Al<sub>2</sub>TiLa<sub>3</sub>O<sub>9</sub> (#65)
functional: DFT (r2SCAN)
calculated band gap: 0.00 eV

NbHf<sub>2</sub>N<sub>2</sub> (#160)
functional: DFT (LDA)
calculated band gap: 0.00 eV